Relaxed structures from a DFT study of these cases, among others:
- the reaction 1/2 H2(g) → H(surface) on initially bare RuAl(110), after adsorbing 1.0 H per nm²
- the reaction H(g) → H(surface) on initially bare RuAl(110), after adsorbing 1.0 H per nm²
- the removal of one surface atom as Ru(g) on initially bare RuAl(110), after adsorbing 1.0 H per nm²
- the removal of one surface atom as Ru(g) on bare RuAl(110)
- the reaction 1/2 H2(g) → H(surface) on initially bare RuAl(110), after adsorbing 4.0 H per nm²
- the reaction H(g) → H(surface) on initially bare RuAl(110), after adsorbing 4.0 H per nm²
- the removal of one surface atom as Ru(g) on initially bare RuAl(110), after adsorbing 4.0 H per nm²
- the removal of one surface atom as AlH3(g) on initially bare RuAl(110), after adsorbing 4.0 H per nm²

They can include metastable forms and reference structures, such as a clean host or a free molecule. Learned potentials proposed many of the starting structures, and made any amorphous part.

The surface at one coverage (Al32HRu32, net moment 1 μB), relaxed in r2SCAN+rVV10 with the first 32 atoms held:
65
Lattice="11.9071 0 0 -5.9535 8.4196 0 0 0 26" pbc="T T F"
Al 1.488 0 2
Al 4.465 0 2
Al 7.442 0 2
Al 10.419 0 2
Ru 0 2.105 2
Ru 2.977 2.105 2
Ru 5.954 2.105 2
Ru 8.93 2.105 2
Al -1.488 4.21 2
Al 1.488 4.21 2
Al 4.465 4.21 2
Al 7.442 4.21 2
Ru -2.977 6.315 2
Ru 0 6.315 2
Ru 2.977 6.315 2
Ru 5.954 6.315 2
Ru 0 0 4.105
Ru 2.977 0 4.105
Ru 5.954 0 4.105
Ru 8.93 0 4.105
Al -1.488 2.105 4.105
Al 1.488 2.105 4.105
Al 4.465 2.105 4.105
Al 7.442 2.105 4.105
Ru -2.977 4.21 4.105
Ru 0 4.21 4.105
Ru 2.977 4.21 4.105
Ru 5.954 4.21 4.105
Al -4.465 6.315 4.105
Al -1.488 6.315 4.105
Al 1.488 6.315 4.105
Al 4.465 6.315 4.105
Al 1.488 -0.001 6.191
Al 4.465 0 6.192
Al 7.442 0.003 6.191
Al 10.419 0 6.192
Ru 0 2.104 6.188
Ru 2.977 2.103 6.188
Ru 5.955 2.104 6.185
Ru 8.929 2.104 6.185
Al -1.485 4.212 6.191
Al 1.489 4.209 6.219
Al 4.462 4.212 6.191
Al 7.442 4.21 6.2
Ru -2.978 6.316 6.186
Ru 0 6.316 6.19
Ru 2.976 6.316 6.19
Ru 5.955 6.316 6.186
Ru 0.005 0.001 8.293
Ru 2.972 0.001 8.292
Ru 5.955 0.009 8.294
Ru 8.928 0.009 8.293
Al 1.488 2.103 8.261
Al 4.465 2.097 8.271
Al 7.442 2.124 8.278
Al 10.418 2.098 8.271
Ru -2.952 4.21 8.288
Ru -0.019 4.213 8.347
Ru 2.996 4.212 8.347
Ru 5.929 4.21 8.287
Al -1.491 6.33 8.272
Al 1.488 6.338 8.258
Al 4.468 6.33 8.272
Al 7.442 6.298 8.281
H 1.489 4.548 9.258

The surface at one coverage (Al32H4Ru32, net moment 2.8 μB), relaxed in r2SCAN+rVV10 with the first 32 atoms held:
68
Lattice="11.9071 0 0 -5.9535 8.4196 0 0 0 26" pbc="T T F"
Al 1.488 0 2
Al 4.465 0 2
Al 7.442 0 2
Al 10.419 0 2
Ru 0 2.105 2
Ru 2.977 2.105 2
Ru 5.954 2.105 2
Ru 8.93 2.105 2
Al -1.488 4.21 2
Al 1.488 4.21 2
Al 4.465 4.21 2
Al 7.442 4.21 2
Ru -2.977 6.315 2
Ru 0 6.315 2
Ru 2.977 6.315 2
Ru 5.954 6.315 2
Ru 0 0 4.105
Ru 2.977 0 4.105
Ru 5.954 0 4.105
Ru 8.93 0 4.105
Al -1.488 2.105 4.105
Al 1.488 2.105 4.105
Al 4.465 2.105 4.105
Al 7.442 2.105 4.105
Ru -2.977 4.21 4.105
Ru 0 4.21 4.105
Ru 2.977 4.21 4.105
Ru 5.954 4.21 4.105
Al -4.465 6.315 4.105
Al -1.488 6.315 4.105
Al 1.488 6.315 4.105
Al 4.465 6.315 4.105
Ru 0.003 2.103 6.181
Ru 2.974 2.103 6.181
Ru 5.956 2.103 6.181
Ru 8.928 2.103 6.181
Al -1.488 4.206 6.188
Al 1.489 4.207 6.219
Al 4.465 4.206 6.188
Al 7.442 4.207 6.219
Ru -2.979 6.313 6.181
Ru 0.003 6.313 6.181
Ru 2.974 6.313 6.181
Ru 5.956 6.313 6.181
Al -4.465 8.417 6.219
Al -1.488 8.415 6.188
Al 1.488 8.417 6.219
Al 4.465 8.415 6.188
Al 1.488 2.083 8.235
Al 7.442 2.083 8.235
Al 1.489 6.293 8.235
Al 7.442 6.293 8.235
Al 4.465 2.093 8.258
Al 10.419 2.093 8.258
Ru -2.943 4.2 8.341
Ru -0.033 4.2 8.341
Ru 3.01 4.2 8.341
Ru 5.921 4.2 8.341
Al -1.488 6.303 8.258
Al 4.465 6.303 8.258
Ru -2.943 8.41 8.341
Ru -0.032 8.41 8.341
Ru 3.01 8.41 8.341
Ru 5.921 8.41 8.341
H -4.465 8.055 9.25
H 1.489 3.847 9.25
H 7.442 3.846 9.25
H 1.489 8.056 9.25

The surface at one coverage (Al32H8Ru32, net moment 2.8 μB), relaxed in r2SCAN+rVV10 with the first 32 atoms held:
72
Lattice="11.9071 0 0 -5.9535 8.4196 0 0 0 26" pbc="T T F"
Al 1.488 0 2
Al 4.465 0 2
Al 7.442 0 2
Al 10.419 0 2
Ru 0 2.105 2
Ru 2.977 2.105 2
Ru 5.954 2.105 2
Ru 8.93 2.105 2
Al -1.488 4.21 2
Al 1.488 4.21 2
Al 4.465 4.21 2
Al 7.442 4.21 2
Ru -2.977 6.315 2
Ru 0 6.315 2
Ru 2.977 6.315 2
Ru 5.954 6.315 2
Ru 0 0 4.105
Ru 2.977 0 4.105
Ru 5.954 0 4.105
Ru 8.93 0 4.105
Al -1.488 2.105 4.105
Al 1.488 2.105 4.105
Al 4.465 2.105 4.105
Al 7.442 2.105 4.105
Ru -2.977 4.21 4.105
Ru 0 4.21 4.105
Ru 2.977 4.21 4.105
Ru 5.954 4.21 4.105
Al -4.465 6.315 4.105
Al -1.488 6.315 4.105
Al 1.488 6.315 4.105
Al 4.465 6.315 4.105
Al 1.488 0.001 6.203
Al 4.465 0.001 6.203
Al 7.442 0.001 6.203
Al 10.419 0.001 6.203
Ru 0 2.105 6.193
Ru 2.977 2.105 6.193
Ru 5.954 2.105 6.193
Ru 8.93 2.105 6.193
Al -1.488 4.209 6.203
Al 1.488 4.209 6.203
Al 4.465 4.209 6.203
Al 7.442 4.209 6.203
Ru -2.977 6.315 6.17
Ru 0 6.315 6.17
Ru 2.977 6.315 6.17
Ru 5.954 6.315 6.17
Al -1.488 2.105 8.238
Al 1.488 2.105 8.238
Al 4.465 2.105 8.238
Al 7.442 2.105 8.238
Al -4.465 6.315 8.223
Al -1.488 6.315 8.223
Al 1.489 6.315 8.223
Al 4.465 6.315 8.223
Ru -2.976 4.226 8.375
Ru 0.001 4.226 8.375
Ru 2.977 4.226 8.375
Ru 5.954 4.226 8.375
Ru -2.976 8.404 8.376
Ru 0.001 8.404 8.376
Ru 2.978 8.404 8.376
Ru 5.954 8.404 8.376
H 1.489 0.455 9.323
H 4.465 0.455 9.323
H 7.442 0.455 9.323
H 10.419 0.455 9.323
H -1.488 3.756 9.324
H 1.489 3.756 9.324
H 4.465 3.756 9.324
H 7.442 3.756 9.324

The surface at one coverage (Al32H12Ru32, net moment 3 μB), relaxed in r2SCAN+rVV10 with the first 32 atoms held:
76
Lattice="11.9071 0 0 -5.9535 8.4196 0 0 0 26" pbc="T T F"
Al 1.488 0 2
Al 4.465 0 2
Al 7.442 0 2
Al 10.419 0 2
Ru 0 2.105 2
Ru 2.977 2.105 2
Ru 5.954 2.105 2
Ru 8.93 2.105 2
Al -1.488 4.21 2
Al 1.488 4.21 2
Al 4.465 4.21 2
Al 7.442 4.21 2
Ru -2.977 6.315 2
Ru 0 6.315 2
Ru 2.977 6.315 2
Ru 5.954 6.315 2
Ru 0 0 4.105
Ru 2.977 0 4.105
Ru 5.954 0 4.105
Ru 8.93 0 4.105
Al -1.488 2.105 4.105
Al 1.488 2.105 4.105
Al 4.465 2.105 4.105
Al 7.442 2.105 4.105
Ru -2.977 4.21 4.105
Ru 0 4.21 4.105
Ru 2.977 4.21 4.105
Ru 5.954 4.21 4.105
Al -4.465 6.315 4.105
Al -1.488 6.315 4.105
Al 1.488 6.315 4.105
Al 4.465 6.315 4.105
Al 1.488 0.03 6.217
Al 4.458 0.01 6.203
Al 10.426 0.01 6.203
Ru -0.003 2.122 6.195
Ru 2.98 2.122 6.195
Ru 5.958 2.094 6.181
Ru 8.926 2.094 6.181
Al -1.501 4.219 6.201
Al 1.488 4.224 6.217
Al 4.478 4.219 6.201
Al 7.442 4.222 6.199
Ru -2.984 6.322 6.191
Ru -0.008 6.312 6.176
Ru 2.984 6.312 6.176
Ru 5.96 6.322 6.191
Al 1.488 8.411 6.199
Al 1.488 2.128 8.224
Al 4.485 2.111 8.233
Al 7.442 2.098 8.248
Al 10.399 2.111 8.233
Al -4.465 6.339 8.232
Al -1.52 6.325 8.235
Al 1.488 6.296 8.228
Al 4.497 6.325 8.234
Ru 0.02 8.38 8.349
Ru 2.957 8.38 8.349
Ru -0.012 4.23 8.373
Ru 2.989 4.23 8.373
Ru 5.949 4.152 8.388
Ru 8.936 4.152 8.389
Ru -2.952 8.407 8.409
Ru 5.929 8.407 8.409
H 1.488 0.484 9.314
H 4.502 0.491 9.311
H 7.442 0.463 9.308
H 10.382 0.49 9.312
H 1.488 4.552 9.304
H -1.565 4.702 9.325
H 4.541 4.701 9.325
H 7.442 4.752 9.308
H 5.964 3.001 9.571
H 8.921 3.001 9.572
H -2.955 7.236 9.572
H 5.933 7.235 9.571

The surface at one coverage (Al32H16Ru32, net moment 3.5 μB), relaxed in r2SCAN+rVV10 with the first 32 atoms held:
80
Lattice="11.9071 0 0 -5.9535 8.4196 0 0 0 26" pbc="T T F"
Al 1.488 0 2
Al 4.465 0 2
Al 7.442 0 2
Al 10.419 0 2
Ru 0 2.105 2
Ru 2.977 2.105 2
Ru 5.954 2.105 2
Ru 8.93 2.105 2
Al -1.488 4.21 2
Al 1.488 4.21 2
Al 4.465 4.21 2
Al 7.442 4.21 2
Ru -2.977 6.315 2
Ru 0 6.315 2
Ru 2.977 6.315 2
Ru 5.954 6.315 2
Ru 0 0 4.105
Ru 2.977 0 4.105
Ru 5.954 0 4.105
Ru 8.93 0 4.105
Al -1.488 2.105 4.105
Al 1.488 2.105 4.105
Al 4.465 2.105 4.105
Al 7.442 2.105 4.105
Ru -2.977 4.21 4.105
Ru 0 4.21 4.105
Ru 2.977 4.21 4.105
Ru 5.954 4.21 4.105
Al -4.465 6.315 4.105
Al -1.488 6.315 4.105
Al 1.488 6.315 4.105
Al 4.465 6.315 4.105
Ru 0 2.109 6.187
Ru 2.977 2.109 6.187
Ru 5.954 2.109 6.187
Ru 8.93 2.109 6.187
Al -1.488 4.197 6.209
Al 1.488 4.197 6.209
Al 4.465 4.197 6.209
Al 7.442 4.197 6.209
Ru -2.977 6.319 6.187
Ru 0 6.319 6.187
Ru 2.977 6.319 6.187
Ru 5.954 6.319 6.187
Al -4.465 8.407 6.209
Al -1.488 8.407 6.209
Al 1.488 8.407 6.209
Al 4.465 8.407 6.209
Al -1.488 2.117 8.235
Al 1.488 2.117 8.235
Al 4.465 2.117 8.235
Al 7.442 2.117 8.235
Al -4.465 6.327 8.235
Al -1.488 6.327 8.235
Al 1.488 6.327 8.235
Al 4.465 6.327 8.235
Ru 0 0.062 8.38
Ru 2.977 0.061 8.38
Ru 5.954 0.062 8.38
Ru 8.93 0.061 8.38
Ru -2.976 4.271 8.38
Ru 0 4.271 8.38
Ru 2.977 4.271 8.38
Ru 5.954 4.271 8.38
H -1.489 3.725 9.305
H 1.488 3.725 9.305
H 4.465 3.725 9.305
H 7.442 3.725 9.305
H -4.465 7.935 9.305
H -1.489 7.935 9.305
H 1.488 7.935 9.305
H 4.465 7.935 9.305
H 0 1.239 9.543
H 2.977 1.238 9.544
H 5.954 1.238 9.544
H 8.931 1.238 9.544
H -2.975 5.448 9.544
H 0.001 5.448 9.544
H 2.978 5.448 9.544
H 5.955 5.448 9.544

The surface at one coverage (Al32H24Ru32, net moment 3 μB), relaxed in r2SCAN+rVV10 with the first 32 atoms held:
88
Lattice="11.9071 0 0 -5.9535 8.4196 0 0 0 26" pbc="T T F"
Al 1.488 0 2
Al 4.465 0 2
Al 7.442 0 2
Al 10.419 0 2
Ru 0 2.105 2
Ru 2.977 2.105 2
Ru 5.954 2.105 2
Ru 8.93 2.105 2
Al -1.488 4.21 2
Al 1.488 4.21 2
Al 4.465 4.21 2
Al 7.442 4.21 2
Ru -2.977 6.315 2
Ru 0 6.315 2
Ru 2.977 6.315 2
Ru 5.954 6.315 2
Ru 0 0 4.105
Ru 2.977 0 4.105
Ru 5.954 0 4.105
Ru 8.93 0 4.105
Al -1.488 2.105 4.105
Al 1.488 2.105 4.105
Al 4.465 2.105 4.105
Al 7.442 2.105 4.105
Ru -2.977 4.21 4.105
Ru 0 4.21 4.105
Ru 2.977 4.21 4.105
Ru 5.954 4.21 4.105
Al -4.465 6.315 4.105
Al -1.488 6.315 4.105
Al 1.488 6.315 4.105
Al 4.465 6.315 4.105
Al 1.488 0 6.214
Al 4.465 0.001 6.214
Al 7.442 0 6.214
Al 10.419 0.001 6.214
Ru 0.013 2.105 6.203
Ru 2.964 2.105 6.203
Ru 5.966 2.105 6.203
Ru 8.918 2.105 6.203
Al -1.488 4.209 6.214
Al 1.488 4.211 6.214
Al 4.465 4.209 6.214
Al 7.442 4.211 6.214
Ru -2.964 6.315 6.203
Ru -0.013 6.315 6.203
Ru 2.989 6.315 6.203
Ru 5.941 6.315 6.203
Al -1.488 2.105 8.149
Al 4.465 2.105 8.149
Al -4.465 6.315 8.149
Al 1.488 6.314 8.149
Al 1.488 2.105 8.287
Al 7.442 2.105 8.287
Al -1.488 6.314 8.287
Al 4.465 6.314 8.287
Ru 0 0 8.491
Ru 2.977 0 8.491
Ru 5.954 0 8.491
Ru 8.931 0 8.491
Ru -2.977 4.21 8.491
Ru 0 4.209 8.491
Ru 2.977 4.21 8.491
Ru 5.954 4.209 8.491
H 4.465 0.448 9.289
H 10.419 0.449 9.289
H -1.488 3.76 9.289
H 4.465 3.759 9.289
H 1.489 4.658 9.289
H 7.442 4.66 9.289
H -4.465 7.969 9.289
H 1.489 7.969 9.289
H 0.201 0.968 9.764
H 2.777 0.965 9.765
H 6.154 0.968 9.764
H 8.731 0.965 9.765
H 0.199 3.247 9.767
H 2.779 3.249 9.768
H 6.153 3.247 9.767
H 8.732 3.248 9.768
H -2.776 5.176 9.765
H -0.199 5.175 9.765
H 3.178 5.177 9.764
H 5.754 5.175 9.765
H -2.778 7.456 9.767
H -0.198 7.459 9.769
H 3.176 7.457 9.767
H 5.756 7.459 9.768
